Calculated properties

| compound | method | Si-S distance to the leaving ligand in the reactant [Å] | total Wiberg-Mayer bond order to the leaving ligand | relaxed force constant of the bond that breaks [N/m] | Bader charge on the leaving ligand in the reactant [e] | electronic dissociation energy to unrelaxed fragments [kJ/mol] |
|---|---|---|---|---|---|---|
| gas-phase reaction SiF3(SMe) → SiF3 + SMe | PBE0-D3(BJ) | 2.080 | 1.01 | 295 | -0.65 | 391 |